We ran optB88-vdW//rev-vdW-DF2 on Ni(iPr-amd)2* → Ni(CH3CH(CH3)NC(CH3)NC(CH3)CH3)(iPr-amd)* + H* on Al/Ni-terminated NiAl(110) at a C2H5 precoverage of 3.0 nm⁻² (1.64 nm² cell, iPr-amd: N,N'-diisopropylacetamidinate) (remark: the same calculation in rev-vdW-DF2 missed its lab check on clean surfaces' barriers; the clean surface was searched harder than the layer; it binds differently on the clean surface) and found that its transition-state energy relative to that on the clean surface, both referenced to the gas phase is 0.47 eV. When the reaction HCOOH* → CHOH* + O* on Ir(211) precovered with 1.6 (Cp) per nm² (1.82 nm² cell) is calculated with RPBE//rev-vdW-DF2 (remark: the clean surface's cell may differ in width), the transition-state energy relative to that on the clean surface, both referenced to the gas phase is -0.06 eV. We ran rev-vdW-DF2 on a single Ni adatom on the bare wurtzite ZnO(10-10) surface (remark: the same calculation in r2SCAN+rVV10 missed its lab check on metal adatoms; the adatom is metastable, as it's lower once it enters or rearranges the surface; the program warned about an electronic state) and found that its Eb of the adatom relative to the free atom (negative = bound) is -2.536 eV. We ran HISS on Al on Zn's site with added H near the interface of amorphous Al2O3 on ZnO(11-20) (2.3 Å into the ZnO from interface 1) (remark: one site in one model; shallow levels aren't counted) and found that its stable charge state q for EF anywhere in the ZnO band gap is 2 e. When Bi_4 cluster on the clean GaAs(110) surface (lowest-energy structure found, unreacted with the surface) is calculated with HSE06+D3(BJ)//r2SCAN+rVV10 (remark: the same calculation in r2SCAN+rVV10 missed its lab check), the per-atom dissociation energy of the supported cluster into isolated adatoms is 0.86 eV, the binding energy per atom relative to free atoms (positive = bound) is 2.89 eV and the E_2 + E_2 − EN (adsorbed clusters, N the total number of atoms) is 2.08 eV. When the reaction Si3H8* → SiH3SiH2* + SiH3* on Si-terminated TaSi2(10-12) precovered with 7.9 CH3 per nm² (simulation cell of 1.53 nm² in the surface plane) is calculated with rev-vdW-DF2 (remark: not checked against measurements; the surface itself rearranges; the layer rearranges into a lower form than its reference; an adsorbed state may be short-lived; it may split as it lands; the layer rearranges into a higher form than its reference, and a lower one may exist; the layer has a lower arrangement that the search missed), the ΔrE for separately adsorbed species is -1.06 eV. We ran harmonic transition-state theory on rev-vdW-DF2 on the reaction Co(tmeda)Cl2* + Si* → Co(tmeda)Cl* + SiCl* on Co/Si-terminated CoSi2(110) (tmeda: tetramethylethylenediamine) (remark: this method missed its lab check on barriers) and found that its log10 of the forward rate constant in s⁻¹ at 200 °C, per site at unit coverages is 7.2, its log10 of the forward rate constant in s⁻¹ at 300 °C, per site at unit coverages is 8.2, its log10 of the forward rate constant in s⁻¹ at 400 °C, per site at unit coverages is 8.9 and its log₁₀(k_−1/s⁻¹), reverse step, per site with θ = 1 for each reacting adsorbate, T = 300 °C is -1.5. We ran HISS on Al-site Mo (MoAl) in w-aluminum nitride (total magnetization (μB): 2 for q = +1, 1 for q = 0) (remark: the spin is unsure; from an extrapolated curve; such barriers missed their lab check, and real ones can be far lower) and found that its classical thermal barrier for electron capture from the 1D configuration-coordinate model, starting charge state +1 is 0.91 eV. When magnesium at the coincidence-lattice interface of rhodium (111) with the nitrogen-terminated (111) face of TiN (Γ = 1/1.00 atoms/nm², 16:13 interface supercell, twisted by 13.9°, TiN lattice strained -0.4% and -0.4%) is calculated with RPBE (remark: not checked against measurements; an idealized interface, with no sites tried inside the TiN), the solute segregation energy to the lowest-energy site from a substitutional site in bulk Rh (negative if bound) is -1.05 eV. We ran harmonic transition-state theory on rev-vdW-DF2 on the dissociation of adsorbed CH3OH into adsorbed CH3O and H on I-precovered Mo(321) (6.3 I atoms per nm²) (simulation cell of 1.11 nm² in the surface plane) (remark: this method missed its lab check on clean surfaces' barriers; the layer rearranges into a higher form than its reference, and a lower one may exist) and found that its log10 of the forward rate constant in s⁻¹ at 200 °C is 9.8, its log10 of the forward rate constant in s⁻¹ at 300 °C is 10.2, its log10 of the forward rate constant in s⁻¹ at 400 °C is 10.5 and its log₁₀(k_−1/s⁻¹), reverse step, per site with θ = 1 for each reacting adsorbate, T = 300 °C is -0.7. When the complex formed by a N substitutional and a Se substitutional (NSi–SeSi) in c-silicon (total magnetization (μB): 0 for q = +1, 1 for q = 0) is calculated with DFT-HSE06 (remark: depends on the cell's size; such values missed their lab check), the reorganisation energy λ for q = +1, starting at the q = 0 equilibrium geometry is 0.02 eV, the HR factor, q = +1, starting at the q = 0 geometry is 0.76, the effective phonon frequency ħΩ for charge state +1 in the +1/0 configuration coordinate diagram is 25 meV, the reorganisation energy λ for q = 0, starting at the q = +1 equilibrium geometry is 0.02 eV, the HR factor, q = 0, starting at the q = +1 geometry is 0.72 and the effective phonon frequency ħΩ for charge state 0 in the +1/0 configuration coordinate diagram is 24 meV. When a Zn atom (bonded to 5 O; to 4 O without the defect; 3.47 Å from the defect) at an O vacancy holding one H (charge +1; as H on metal; the missing O was bonded to 2 Ga and 1 Zn; nearest metals Ga at 1.6 Å, Zn at 2.6 Å, Ga at 2.7 Å, Ga at 2.9 Å and Ga at 3.1 Å) in amorphous phase of In-Ga-Zn-O with 1:2:1 cation stoichiometry is calculated with LAK on r2SCAN geometries (remark: such values missed their lab check; a learned potential made the glass), the nuclear quadrupole coupling constant C_Q of ⁶⁷Zn is -40.0 MHz. When one impact of a neutral 5 eV Cl atom on fluorinated m-HfO2(-111) (18.3 F/nm²) (impinging along the normal, aimed 0.1 Å from the highest Hf, with the line 0.54 Å from an F atom 1.8 Å over the top and 0.10 Å from an Hf atom in the top level, surface at 0 K, at maximum projectile force) is calculated with r2SCAN molecular dynamics (remark: the total energy wasn't well conserved; one trajectory, not a mean), the projectile kinetic energy Ek is 2.08 eV. We ran r2SCAN with HSE06 band edges on B-site Sr (SrB) in c-boron nitride (Δμi = 0 for all elements, relative to the elemental phases) (remark: not converged with the cell's size; not checked against measurements) and found that its formation energy with the Fermi level at midgap is 14.56 eV and its stable charge state q at midgap EF is -1 e. When the short-circuited Mo(110)/Pca2_1-HfO2(001)/Mo(110) heterostructure (8 cation planes thick, bcc Mo strained to fit the film, abrupt single-domain model, polarization counted from cubic fluorite, with 1 O added for each outermost cation at its top interface, polarized away from the top interface, at the interface that the polarization points away from) is calculated with r2SCAN+rVV10 (remark: not checked against measurements), the vertical distance between the outermost film cations and the electrode's surface plane is 3.10 angstrom, the Δz_buckling (first electrode layer) is 0.36 angstrom, the areal charge density σ of the nearer electrode half from Bader analysis is 9.68 e/nm², the mean O Bader charge (outermost O sites of the film) is -1.15 e and the z(outermost O) − z(outermost cations) in the film (z pointing outward) is 1.89 angstrom. When Ca migration by the vacancy mechanism in Ni3Si (Pm-3m) (on Ni's site, paired with a vacancy of Ni, rich limits set by the pure elements or spontaneous vacancies, ignoring other compounds) is calculated with RPBE on r2SCAN geometries (remark: the same calculation in r2SCAN missed its lab check; diffusion in real samples may be far faster), the diffusion activation energy at the equilibrium vacancy concentration under Ni-rich conditions is 1.99 eV and the diffusion activation energy at the equilibrium vacancy concentration under Si-rich conditions is 1.43 eV.